BaMgPF (P4/nmm); r²SCAN+D4+SOC; theoretical lowest direct band-gap energy E$_{dir}$ 2.105 eV
Ca3InN3 (Cmcm), (001) surface, 7.5 Å film; HSE06; theoretical lowest direct band-gap energy E$_{dir}$ 1.156 eV
(11$\bar{2}$0)-oriented rhombohedral ordered MgSe$_{0.5}$Te$_{0.5}$ surface (#160), t$_{film}$ = 10.9 Å; HSE06; theoretical lowest direct band-gap energy E$_{dir}$ 3.135 eV
(110)-oriented orthorhombic SrCaMgP$_2$ surface (#36), t$_{film}$ = 8.2 Å; HSE06; theoretical lowest direct band-gap energy E$_{dir}$ 1.464 eV
trigonal IrSF (#156), 2D sheet, 1L nanosheet; rVV10; theoretical lowest direct band-gap energy E$_{dir}$ 2.132 eV
UB2O6 (C2); LDA+U+SOC; theoretical lowest direct band-gap energy E$_{dir}$ 3.386 eV
(11$\bar{2}$0)-oriented rhombohedral Ga$_3$Al$_2$PSb$_4$ surface (#160), t$_{film}$ = 6.4 Å; HSE06; theoretical lowest direct band-gap energy E$_{dir}$ 0.785 eV
TlGeF2Br (P21/m); HSE06; theoretical lowest direct band-gap energy E$_{dir}$ 3.561 eV
CuIn2PSe2 (I-4m2); HSE12; theoretical lowest direct band-gap energy E$_{dir}$ 1.106 eV
HfPt4S4Se6 (Cm), sheet, 2 layers; r²SCAN+D3(BJ)-ATM+SOC; theoretical lowest direct band-gap energy E$_{dir}$ 0.828 eV
(100)-oriented monoclinic KLiZnTe$_2$ surface (#12), t$_{film}$ = 18.0 Å; HSE06; theoretical lowest direct band-gap energy E$_{dir}$ 2.401 eV
tetragonal ordered Ge$_{0.25}$Si$_{0.75}$ (#115); HSEsol; theoretical lowest direct band-gap energy E$_{dir}$ 1.131 eV
LiLuSTe (P3m1); HSE06; theoretical lowest direct band-gap energy E$_{dir}$ 3.595 eV; m$_h$* (harmonic average over directions) 0.348 m_0
TlF, (010) surface slab, ≈9 Å thick, Tl → Cs substitution at the outermost Tl sites; HSEsol; theoretical lowest direct band-gap energy E$_{dir}$ 4.471 eV
(11$\bar{2}$0)-oriented hexagonal SrHgPb surface (#186), t$_{film}$ = 5.0 Å; r2SCAN; theoretical lowest direct band-gap energy E$_{dir}$ 0.327 eV
orthorhombic BeZnS$_2$ (#31); SCAN; theoretical lowest direct band-gap energy E$_{dir}$ 3.273 eV